{"formula": "amorphous InGaZnO4 (a-InGaZnO4)", "case": "Zn atom (with a share of the trapped electrons; neighbours O at 1.97 and 2.07 Å; H at 2.02 Å; nearest metal In at 2.75 Å; 1.91 Å from the defect) at an O vacancy holding one H (charge -1; as H on metal; the missing O was bonded to 1 Ga and 2 Zn; nearest metals Ga at 1.7 Å, Zn at 1.9 Å, Zn at 2.1 Å, Ga at 3.2 Å and Ga at 3.6 Å)", "xc": "r²SCAN", "remark": "not checked against measurements; a learned potential made the glass; it may ionize in a larger cell; metals trap two of the electrons, and in HSE06 such forms are almost never as stable as charge +1; without the cell's charged background, about 0.2 eV higher per unit of positive charge; with the core hole its sign may differ", "initial-state Zn 1s core-level binding energy shift relative to the Zn average in the defect-free film [eV]": 0.89, "initial-state ΔBE(Zn 1s) vs. the same atom without the defect [eV]": 1.18}